DFT results

Crystal; Space group; Case; Theory; Remark; Result
α-AlF3(01-12), 5c site; -; reaction Al(DME)* + 3 F* → Al vacancy + AlF3(DME)(g) (DME = 1,2-dimethoxyethane) at a top Al atom (originally bonded to 5 F), surface area of 1.92 nm² per cell; ωB97M-V//r²SCAN+rVV10; not checked against measurements; etch product desorption energy 6.50 eV
amorphous In-Ga-Zn oxide (In:Ga:Zn = 3:2:1); -; "O atom (bonded to 1 In, 1 Ga and 1 Zn; 3.69 Å from the defect) at an O vacancy holding two H (charge 0; as two H on metals; the missing O was bonded to 1 In, 1 Ga and 1 Zn; nearest metals Ga at 1.8 Å, Zn at 1.9 Å, In at 2.2 Å, Ga at 3.2 Å and Ga at 3.5 Å)"; r²SCAN; "not checked against measurements; a learned potential made the glass; with the core hole its sign may differ"; "ΔEB(O 1s, initial state) with respect to the pristine-film O average 0.23 eV; initial-state ΔBE(O 1s) vs. the same atom without the defect -0.16 eV"
hydrogen interstitial (H_i) in a-In-Sn-Zn-O with In:Sn:Zn = 1:1:1; -; number of atoms: 150, sample index: 3; HSE06 (relaxed in HSE06) + transition-state theory with r²SCAN prefactors; "a learned potential made the glass; the activation energy is too high, to judge by measurements on In-Ga-Zn oxides"; log10 of the defect diffusion coefficient in cm²/s at 300 °C, with the Fermi level at the CBM and trapping at charge -1 -12.1
atomic boron incorporated interstitially just below the (10-11)-oriented Ru surface; -; B in its lowest-energy position at depths up to 2.15 Å, 1.5 atoms nm⁻²; rev-vdW-DF2; a host atom moved far off its site; "z(B) − z(top atoms of clean surface) -0.42 Å; nearest B–Ru separation 1.98 Å; atoms-in-molecules (AIM) charge of boron 0.08 e"
reaction cyclo[CH(SiH)CHCHCHCH]* → cyclo[CH(Si)CHCHCHCH]* + H* on Ni/Si-terminated NiSi(010) (axes b < a < c); -; -; harmonic transition-state theory on rev-vdW-DF2; this method missed its lab check on barriers; common logarithm of the rate constant of the back reaction in s⁻¹ per site, at 300 °C and unit coverages 8.2
the reaction Mo(PhEt)2* → Mo(PhEt)* + PhEt* on Mo(110) precovered with 9.1 CO per nm²; -; 1.75 nm² cell, PhEt: ethylbenzene; rev-vdW-DF2; "this method missed its lab check on clean surfaces' barriers; the path may rise further; any barrier to entering the layer is left out; only an estimate, as no saddle converged"; transition-state energy referenced to the vapour-phase reactant -1.08 eV
sapphire (aluminium oxide); -; Cl_O-N_O, charge +1, spin 1/2, about C1 symmetry, nucleus: Al with 5 O at 1.87 to 1.99 Å and 1 N at 1.93 Å, 1.93 Å from the atom with the most spin; PBEsol on HSE06 geometries; -; "²⁷Al quadrupolar coupling constant -4.39 MHz; integrated spin magnetization in the atom's Voronoi volume 0.002 electrons"
single-layer ZrSe2 capped with an oppositely oriented MgBr2 monolayer in the AbC AcB arrangement; -; sites labeled bottom to top, uppercase for anions and lowercase for cations, strained to the same lattice parameter; r²SCAN+rVV10; not checked against measurements; "vacuum-aligned VBM at Γ (upper-side vacuum) -5.910 eV; VBM weight on layer 1 from the bottom 100 %; VBM weight on layer 2 from the bottom 0.00 %; energy of the conduction band bottom at M with the top-side vacuum level set to zero -5.037 eV; fraction of the CBM state localized on layer 1 from the bottom 100 %; fraction of the CBM state localized on layer 2 from the bottom 0.00 %"
alpha-gallium(III) nitride; -; Mn_Ga-Li_i, charge 0, spin 5/2, about Cs symmetry, nucleus: Ga with 4 N at 1.90 to 2.02 Å and 1 Li at 2.33 Å, 3.42 Å from the atom with the most spin, mean of 2 alike; DD-PBE0 on HSE06 geometries; the isotropic part lacks core polarization; "A_iso(⁶⁹Ga) 13.1 MHz; b(⁶⁹Ga) (axial hf term, A∥ = a + 2b) 0.71 MHz"
zinc-blende GeSi; -; N_i center, ordered model, q = +1, n_def = 1×10²⁰ cm⁻³, without phonon-carrier scattering; r²SCAN + T-matrix and Boltzmann transport; "this method missed its lab check on dopants that give free carriers; rough, as its electronic state depends on the k-points; the real, disordered material conducts heat much less well"; "mode-averaged phonon-defect scattering rate at ν = 0.5 THz 0.061 ns⁻¹; mode-averaged phonon-defect scattering rate at ν = 1 THz 1.7 ns⁻¹; mode-averaged phonon-defect scattering rate at ν = 1.5 THz 72 ns⁻¹; mode-averaged phonon-defect scattering rate at ν = 2 THz 37 ns⁻¹; mode-averaged phonon-defect scattering rate at ν = 3 THz 64 ns⁻¹; mode-averaged phonon-defect scattering rate at ν = 4 THz 62 ns⁻¹"
monoclinic HfO2; P21/c; Si on Hf's site next to Ti on Hf's site, charge -1, spin 1/2, about C1 symmetry, nucleus: O with 1 Ti at 2.07 Å and 3 Hf at 2.17 to 2.26 Å, 2.07 Å from the atom with the most spin; HSE06; -; "isotropic hyperfine interaction with the oxygen-17 nucleus 2.48 MHz; anisotropic ¹⁷O hyperfine coupling constant b (A∥ = a + 2b) -1.49 MHz; integrated spin magnetization in the atom's Voronoi volume 0.009 electrons; p-orbital spin population in the atom's PAW sphere -0.003 electrons"
SiO2(101) (α-cristobalite, 4.9 single silanols/nm²); -; "band of the bend of NH bonded to N and Ru (the lower in wavenumber of 2 such; one mode per cell) at the reacting site after the step O-Ru(EtCp)* + N2H4 → O-Ru(NHNH2)* + EtCpH (earlier: Ru(EtCp)(dmpd) binds at O-H and loses dmpd as Hdmpd; dmpd = 2,4-dimethylpentadienyl), in-plane cell area of 1.6 nm²"; r²SCAN+rVV10; "not checked against measurements; the product may have lower forms"; absolute IR intensity A per cell (E-field perpendicular to the surface) 4.3 km/mol
clean GaAs(111)B-2×2; -; reaction AsH2C(CH3)3(g) → AsHC(CH3)3* + H* (dissociative adsorption) at two atoms of one trimer (bare As and bare As), 1.66 nm² cell; r²SCAN+rVV10; -; "d(As-As) of the new bond, product 2.45 Å; d_H-As (new bond, final state) 1.53 Å"
1L CuSbP2S6 (CuInP2S6 prototype); -; up-polarized, optimized from a polar initial structure; LDA; "not checked against measurements; another form is lower than the polar one"; "unit-cell parameter 6.087 Å; geometric thickness (between the outermost planes of atomic centers) 3.37 Å; OOP 2D polarization (positive when pointing up) 2.52 pC/m; step in the planar-averaged electrostatic potential, upper vacuum minus lower 0.285 V"
aqueous [In(CN)(H2O)5]²⁺; -; "octahedral, singlet, ligand bound by 1 C; ligand, in any protonation state: cyanide"; ωB97M-V/SMD//B3LYP-D4 with 12 explicit outer waters; -; total IAO charge on the outer water molecules 0.74 e
gas-phase reaction SiCl(CH3)3 + Si(OH)(OSiH3)3 → Si(OH)(CH3)3 + SiCl(OSiH3)3; -; "second reactant: a molecular model of a lone silanol; surface modeled: silica"; ωB97M-V//ωB97X-D3(BJ); not checked against measurements; "ΔG_rxn (100 °C, 1 bar) 21.8 kJ mol⁻¹; ΔG_rxn (200 °C, 1 bar) 21.7 kJ mol⁻¹; ΔG_rxn (300 °C, 1 bar) 21.6 kJ mol⁻¹; ΔG_rxn (400 °C, 1 bar) 21.5 kJ mol⁻¹"